compound & symmetry & system & theory & remark & result \\
\hline
CuSn & P6/mmm, #191 & - & DFT (PBEsol) & doubtful & density of states within about 0.2 eV of the Fermi level 0.395 states/eV per atom \\
Mg$_2$CoZn$_3$ & R$\bar{3}$m, #166 & sheared by +3.6% between the [11$\bar{2}$0] and [1$\bar{1}$00] axes & hybrid DFT (HSE06) & - & density of states within about 0.2 eV of the Fermi level 0.429 states/eV per atom; energy relative to the unstrained cell 2.653 meV/atom; shear stress 1.644 GPa \\
Sc$_3$RuCoGa$_4$ & P$\bar{6}$, #174 & -2.4% (0001) biaxial strain & MS0 & - & density of states within about 0.2 eV of the Fermi level 0.525 states/eV per atom \\
TaCoNiAl$_5$ & Pmm2, #25 & - & SCAN & - & density of states within about 0.2 eV of the Fermi level 0.449 states/eV per atom \\
Sr2Pt4Si3 & I-4m2 & -1% biaxial strain in the (100) plane & DFT (LDA) & - & density of states within about 0.2 eV of the Fermi level 0.610 states/eV per atom \\
Ta$_3$W$_2$Mo$_3$ & Imm2, #44 & +0.5% (010) biaxial strain & DFT (PBEsol) & - & density of states within about 0.2 eV of the Fermi level 0.514 states/eV per atom; energy relative to the unstrained cell 1.006 meV/atom; mean in-plane stress, positive in tension 2.054 GPa \\
VNb & Pmm2, #25 & - & DFT (LDA) & - & density of states within about 0.2 eV of the Fermi level 1.612 states/eV per atom \\
Ti$_2$Nb$_2$MoNi & P4mm, #99 & +3% biaxial strain in (110), no Poisson relaxation & DFT (r2SCAN) & - & density of states within about 0.2 eV of the Fermi level 1.037 states/eV per atom; energy relative to the unstrained cell 29.11 meV/atom; mean in-plane stress, positive in tension 9.192 GPa \\